Calculations on neutral copper on the aluminum site in Sc-Ag-Cu-Al compound Sc₄Ag₂CuAl (R3̄m, #166) (calculated in a cell of 32 atoms) with DFT-r2SCAN yield a density of states within about 0.4 eV of the Fermi energy of 0.765 states/eV per atom.

Calculations on iron cobalt silicide (FeCoSi) (Pnma, #62) with HISS yield a density of states within about 0.4 eV of the Fermi energy of 0.227 states/eV per atom, an electron spin polarization in an energy window around EF of -9.83 % and a largest atomic spin magnetic moment of 3.008 μ_B.

Calculations on neutral phosphorus on the palladium site in palladium molybdenum phosphide (PdMoP₂) (P6₃/mmc, #194) (calculated in a cell of 32 atoms) with DFT-r2SCAN yield a density of states within about 0.4 eV of the Fermi energy of 0.368 states/eV per atom.

Calculations on substitutional molybdenum on the niobium site in 2H-NbSe₂ (P6₃/mmc, #194) (1-in-8 replacement) with GFN1-xTB (tight binding) yield a density of states within about 0.4 eV of the Fermi energy of 1.028 states/eV per atom.

Calculations on titanium gallium carbide (Ti₃GaC) (Cmcm, #63) with DFT-PBEsol yield a density of states within about 0.4 eV of the Fermi energy of 0.677 states/eV per atom.

Calculations on a neutral As-on-In antisite in Sr2InAs2 (Cc) (30-atom cell) with DFT-HSE06 yield a density of states within about 0.4 eV of the Fermi energy of 0.094 states/eV per atom.

Calculations on the Sr-Mg-Pd compound Sr₃MgPd₃ (Cmcm, #63) with r2SCAN+SOC yield a density of states within about 0.4 eV of the Fermi energy of 0.423 states/eV per atom.

Calculations on the Ca-Zn-Al compound CaZnAl (C2/m, #12) with DFT-HSE06 yield a density of states within about 0.4 eV of the Fermi energy of 0.386 states/eV per atom.

With DFT-r2SCAN, we obtain for Cr₄BC (Fdd2, #43) a density of states within about 0.4 eV of the Fermi energy of 0.730 states/eV per atom and an energy relative to the composition-weighted average of Cr₂B and Cr₂C in their Fddd forms of -20.73 meV/atom.

With DFT-HSE06, we obtain for substitutional magnesium on the copper site in calcium copper oxide (CaCu₂O₃) (Pmmn, #59) (1-in-16 replacement) a density of states within about 0.4 eV of the Fermi energy of 0.209 states/eV per atom.

Calculations on substitutional zinc on the copper site in LaCu₂Sb₂S₂O₄ (Fmmm, #69) (1-in-6 replacement) with DFT-HSE06 yield a density of states within about 0.4 eV of the Fermi energy of 0.194 states/eV per atom.

With DFT-PBEsol, we obtain for TaFeGe (P63mc) a density of states within about 0.4 eV of the Fermi energy of 0.729 states/eV per atom, an electron spin polarization in an energy window around EF of -36.77 % and a largest atomic spin magnetic moment of 0.835 μ_B.